Simulation summary

When monoclinic Mo3Ru3Al5 (Cm) (+1.2% biaxial strain parallel to (001)) is calculated with PET-OMat-S (machine-learned potential), the E_strain is 2.558 meV atom⁻¹ and the average in-plane stress (tensile positive) is 2.297 GPa.